DFT results

* monoclinic ZrO2, Si–Ti complex (Si_Zr–Ti_Zr), charge -1, spin 1/2, about C1 symmetry, nucleus: O with 1 Ti at 2.06 Å and 3 Zr at 2.18 to 2.31 Å, 2.06 Å from the atom with the most spin: r²SCAN on HSE06 geometries (remark: in a test radical the isotropic part was over 25% off the all-electron value) isotropic ¹⁷O hyperfine constant A_iso 2.06 MHz, electron–nuclear dipolar coupling constant T for ¹⁷O (A∥ = A_iso + 2T) -1.35 MHz
* beta-Ga2O3 [C2/m], S on O's site next to a vacancy of O, charge +1, spin 1/2, on the O site with 3 Ga at a mean 1.91 Å and the O site with 3 Ga at a mean 1.91 Å, about C1 symmetry, nucleus: O with 3 Ga at 1.84 to 1.95 Å, 1.85 Å from the atom with the most spin: DD-PBE0 on HSE06 geometries (remark: this charge is never the stable one) isotropic ¹⁷O hyperfine constant A_iso -31.2 MHz, electron–nuclear dipolar coupling constant T for ¹⁷O (A∥ = A_iso + 2T) -6.98 MHz, ¹⁷O quadrupole coupling constant 6.63 MHz, Voronoi spin population of the atom 0.042 electrons
* HfO2 [Pca21, #29], F–F complex (F_O–F_O), charge +1, spin 1/2, on the O site with 3 Hf at a mean 2.10 Å and the O site with 3 Hf at a mean 2.10 Å, about C1 symmetry, nucleus: O with 4 Hf at 2.12 to 2.22 Å, 2.12 Å from the atom with the most spin: HSE06 (remark: this charge is never the stable one; the electron may be partly the host's own) isotropic ¹⁷O hyperfine constant A_iso -10.3 MHz, electron–nuclear dipolar coupling constant T for ¹⁷O (A∥ = A_iso + 2T) -7.77 MHz, ¹⁷O quadrupole coupling constant 0.90 MHz, η_Q 0.75, Voronoi spin population of the atom 0.098 electrons, net s-electron spin within the atom's projector augmented-wave sphere 0.001 electrons
* HfZrO4 [Pc, #7], N–W complex (N_O–W_Hf), polar orthorhombic phase, Hf and Zr in alternate (001) planes, charge -1, spin 1, on the O site with 2 Hf and 2 Zr at a mean 2.19 Å, about C1 symmetry, nucleus: O with 1 W at 2.06 Å, 1 Hf at 2.13 Å and 1 Zr at 2.14 Å, 2.06 Å from the atom with the most spin: PBEsol on HSE06 geometries isotropic ¹⁷O hyperfine constant A_iso 3.04 MHz, electron–nuclear dipolar coupling constant T for ¹⁷O (A∥ = A_iso + 2T) 1.76 MHz, ¹⁷O quadrupole coupling constant 2.47 MHz, Voronoi spin population of the atom 0.071 electrons
* alpha-Al2O3 [R-3c], Ir on Al's site, charge -3, spin 1/2, about C1 symmetry, nucleus: O with 3 Al at 1.78 to 1.88 Å, 2.55 Å from the atom with the most spin: PBEsol on HSE06 geometries (remark: this charge is never the stable one) isotropic ¹⁷O hyperfine constant A_iso -16.7 MHz, electron–nuclear dipolar coupling constant T for ¹⁷O (A∥ = A_iso + 2T) -3.85 MHz, ¹⁷O quadrupole coupling constant 2.48 MHz, Voronoi spin population of the atom 0.029 electrons
* MgO, Os on the Mg site (Os_Mg), charge +2, spin 1, about D4h symmetry, nucleus: O with 6 Mg at 2.05 to 2.13 Å, 4.68 Å from the atom with the most spin, mean of 16 alike: DD-PBE0 on HSE06 geometries isotropic ¹⁷O hyperfine constant A_iso -0.19 MHz, electron–nuclear dipolar coupling constant T for ¹⁷O (A∥ = A_iso + 2T) -0.17 MHz, ¹⁷O quadrupole coupling constant -0.22 MHz, Voronoi spin population of the atom 0.001 electrons
* tetragonal rutile SnO2, Ga–vacancy complex (Ga_Sn–Va_O), charge +2, spin 1/2, about Cs symmetry, nucleus: O with 1 Ga at 2.19 Å and 2 Sn at 2.20 to 2.21 Å, with the most spin: PBEsol on HSE06 geometries isotropic ¹⁷O hyperfine constant A_iso -19.6 MHz, electron–nuclear dipolar coupling constant T for ¹⁷O (A∥ = A_iso + 2T) -71.3 MHz, ¹⁷O quadrupole coupling constant -3.48 MHz, Voronoi spin population of the atom 0.500 electrons
* hexagonal La2O3, F–vacancy complex (F_O–Va_O), charge -1, spin 1, on the O site with 6 La at a mean 2.73 Å and the O site with 4 La at a mean 2.39 Å, about Cs symmetry, nucleus: O with 4 La at 2.32 to 2.41 Å, 4.54 Å from the atom with the most spin, mean of 2 alike: PBEsol on HSE06 geometries isotropic ¹⁷O hyperfine constant A_iso -0.08 MHz, electron–nuclear dipolar coupling constant T for ¹⁷O (A∥ = A_iso + 2T) -1.49 MHz, ¹⁷O quadrupole coupling constant 0.83 MHz, Voronoi spin population of the atom 0.045 electrons
* cubic Y2O3 [Ia-3], Al on Y's site next to Al on Y's site, charge +1, spin 1/2, on the Y site with 6 O at a mean 2.28 Å and the Y site with 6 O at a mean 2.28 Å, about C1 symmetry, nucleus: O with 1 Al at 1.97 Å and 2 Y at 2.50 to 2.52 Å, with the most spin: r²SCAN on HSE06 geometries (remark: a lower, rearranged state exists; in a test radical the isotropic part was over 25% off the all-electron value) isotropic ¹⁷O hyperfine constant A_iso -93.3 MHz, electron–nuclear dipolar coupling constant T for ¹⁷O (A∥ = A_iso + 2T) -115 MHz
* α-quartz GeO2, Al–F complex (Al_Ge–F_O), charge +1, spin 1/2, about C1 symmetry, nucleus: O with 1 Al at 1.82 Å and 1 Ge at 1.84 Å, with the most spin: r²SCAN on HSE06 geometries (remark: HSE06, which gave the structure, may spread the hole too far; in a test radical the isotropic part was over 25% off the all-electron value) isotropic ¹⁷O hyperfine constant A_iso -79.5 MHz, electron–nuclear dipolar coupling constant T for ¹⁷O (A∥ = A_iso + 2T) -101 MHz